DFT results

| Compound | Symmetry | Method | Result |
|---|---|---|---|
| NiRh4CuIn2 | P4/mmm, no. 123 | DFT-r2SCAN | volume-normalised absorption cross-section of a small spherical particle in water over 400–700 nm 17 μm²/μm³; volume-normalised absorption cross-section of a small spherical particle in water over 700–1350 nm 4.6 μm²/μm³ |
| Ir3Sn4 | R-3m, no. 166 | DFT-r2SCAN | R(450 nm) 42 %; R(550 nm) 47 %; R(633 nm) 49 %; R(650 nm) 49 % |